Calculated properties

An O atom (bonded to 3 In; 3.18 Å from the defect) at an O vacancy (charge 0; the missing O was bonded to 2 In, 1 Ga and 1 Zn; nearest metals Zn at 1.8 Å, Ga at 1.9 Å, In at 2.6 Å, In at 2.6 Å and Ga at 3.3 Å) in underdense amorphous InGaZnO4 of density 4.75 g/cm³ was studied in LAK on r2SCAN geometries (remark: such values missed their lab check; a learned potential made the glass), where its electric quadrupole coupling constant C_Q of the O-17 nucleus equals 4.68 MHz.
Within transition-state theory on ωB97M-V//r2SCAN+rVV10, the etch step (*Si)SiCl3 + HCl(g) → *SiH + SiCl4(g) (HCl breaking the last Si-Si back bond; once the site has reacted with 2 HCl) on Si(100)-(2×1), with one Cl on each dimer atom (1.18 nm² cell) (remark: r2SCAN+rVV10 missed its lab check on barriers; a higher saddle may lie on the way; a lower path may exist; includes the strain of a crowded layer; other bonds change too) is found to have a log10(rate/s⁻¹) per free site, from the gas at 1 Torr and 25 °C of -26.6, a log10(rate/s⁻¹) per free site, from the gas at 1 Torr and 250 °C of -13.9, a log10(rate/s⁻¹) per free site, from the gas at 1 Torr and 600 °C of -7.1, a log10 k_ads→TS (s⁻¹) at 25 °C, adsorbed state as reactant of -20.6 and a log10 k_ads→TS (s⁻¹) at 250 °C, adsorbed state as reactant of -7.1.
Within GGA-PBEsol, breithauptite (NiSb) in P6_3/mmc, #194 (r2SCAN-relaxed structure) is found to have a specific Sharvin conductance, (0001) plane of 0.807 ×10¹⁵ S/m², a specific Sharvin conductance, (10-10) plane of 0.793 ×10¹⁵ S/m², a specific Sharvin conductance, (11-20) plane of 0.800 ×10¹⁵ S/m² and a specific Sharvin conductance, (10-11) plane of 0.771 ×10¹⁵ S/m².
Within LDA, an R-type MoSe2 homobilayer with AbA BcB stacking (P = 0.5 GPa along the layer normal, ABC notation starting at the bottom, uppercase for anion sites) (remark: not checked against measurements) is found to have a vacuum-aligned VBM (upper-side vacuum) of -5.290 eV and an E_CBM − E_vac (top side) of -4.236 eV.
the [Ce(OH)3(H2O)3] species in an aqueous medium (distorted octahedral, S = 1/2) was studied in B3LYP-D4/C-PCM with no outer waters, where its O–H bond length of the H with the most positive partial charge equals 0.970 Å, its E_ZPE equals 263.5 kJ/mol and its CN_Ce equals 6.
HfCp(NMe2)3 adsorbed on Ir(111), with a quarter layer of O in fcc hollows (2×2) (coverage 0.98 per nm², intact) was studied in rev-vdW-DF2, where its shortest adsorbate–surface Hf–O distance equals 2.28 Å.
Within r2SCAN+rVV10, HfO2, tetragonal, S.G. P42/nmc, cation sites 6.25% In and 6.25% Nb (relaxed lattice parameters and positions (zero stress), one Hf28In2Nb2O64 SQS, no configurational averaging) (remark: not checked against measurements; the tetragonal cell is distorted, and is tetragonal only on average) is found to have an arithmetic mean of the Voigt and Reuss bulk moduli of 204 GPa and a Hill shear modulus, G_H of 62 GPa.
Within scalar-relativistic r2SCAN, a free pair of neutral beryllium and phosphorus atoms (energetically lowest electronic state obtained) is found to have an E(HOMO) at a distance of 0.3 Å of -8.18 eV, an E(HOMO) at a distance of 0.35 Å of -8.13 eV, an E(HOMO) at a distance of 0.4 Å of -8.25 eV, an E(HOMO) at a distance of 0.45 Å of -8.02 eV, an E(HOMO) at a distance of 0.5 Å of -7.47 eV and an E(HOMO) at a distance of 0.6 Å of -6.69 eV.
Within DLPNO-CCSD(T)/CBS//B3LYP-D4 plus ωB97M-V/SMD solvation, the reaction of H2O with SiF(OH)(SiH3)2 in water to give SiF(OH)2(SiH3) and SiH4 (undissociated species, c = 1 mol/L, pure H2O as implicit solvent only) (remark: checked against only a few measurements) is found to have a Gibbs free energy of reaction at 25 °C of -125.1 kJ/mol.
An O atom (bonded to 4 Zn at 1.91 to 2.05 Å) in amorphous oxide of In and Zn in the atomic ratio 1:3 (defect-free, melt-quenched sample 4) was studied in r2SCAN with semicore states (remark: such values missed their lab check; a learned potential made the glass; the sign means little, as η is near 1), where its electric quadrupole coupling constant C_Q of the O-17 nucleus equals 2.69 MHz.
Within ωB97M-V//ωB97X-D3(BJ), gaseous RhMe(CO)⁺ (cation of: carbonyl(methyl)rhodium) is found to have a ground state multiplicity M of 2.
Within r2SCAN+rVV10, antipolar orthorhombic (Pbca) HfO2 with Ce on 6.25% of the cation sites (clamped to the polar phase's (111) plane at -1% biaxial strain, in its own lowest orientation, one quasi-random Hf30Ce2O64 cell) is found to have a cell volume normalized per cation site of 33.06 Å3 and a σ_in-plane, mean (+ tensile, − compressive) of -3.6 GPa.
amorphous Rh20Al80 (melt-quenched) was studied in GGA-PBEsol (remark: a learned potential made the glass), where its min. Rh–Rh NN distance equals 2.81 Å, its Rh–Al distance of closest approach equals 2.37 Å and its min. Al–Al NN distance equals 2.51 Å.
Within harmonic transition-state theory on RPBE//rev-vdW-DF2, Ta(NH3)Cl* → Ta(NH3)* + Cl* on the N-terminated ε-TaN(10-11) surface is found to have a log10 of the forward rate coefficient in s⁻¹ at 200 °C of 4.3, a log10 of the forward rate coefficient in s⁻¹ at 300 °C of 5.7, a log10 of the forward rate coefficient in s⁻¹ at 400 °C of 6.7 and a log10 of the backward rate constant in site⁻¹ s⁻¹ at 300 °C and unit coverages of 7.8.
P on the Ge site (P_{Ge}) in α-GeSe (Δμ_i = 0 for all elements, relative to the elemental phases) was studied in rev-vdW-DF2 with HSE06 band edges (remark: not checked against measurements), where its ΔH_f (E_F = E_VBM + E_g/2) equals 1.08 eV and its lowest-formation-energy charge state at midgap equals 1 e.
A suspended (110)-oriented film, 1.71 nm in thickness, of NiSi2 in Fm-3m, #225 (d = 9 ML, current parallel to [1-10], T = 300 K) was studied in PBEsol on rescaled r2SCAN geometries (remark: not checked against measurements), where its conductance per unit width in the ballistic limit (Fermi energy shifted by -0.2 eV) equals 8.73 G₀/nm, its conductance per unit width in the ballistic limit (Fermi energy shifted by -0.1 eV) equals 9.34 G₀/nm, its conductance per unit width in the ballistic limit (Fermi energy shifted by +0.1 eV) equals 10.5 G₀/nm and its conductance per unit width in the ballistic limit (Fermi energy shifted by +0.2 eV) equals 11.3 G₀/nm.